Calculated properties

1. amorphous InGaZnO₄ with a low mass density of 5.24 g cm⁻³, O atom (bonded to 2 In and 1 Zn; 2.89 Å from the defect) at interstitial H (charge -1; as H on metal; nearest metals Zn at 1.6 Å, Zn at 1.7 Å, Ga at 3.0 Å, In at 3.1 Å and Zn at 3.1 Å): HSE06 on r2SCAN geometries (remark: such values missed their lab check; a learned potential made the glass; usually not the lowest form at this charge; includes a lasting rearrangement of the glass) ¹⁷O quadrupolar coupling constant C_Q 5.42 MHz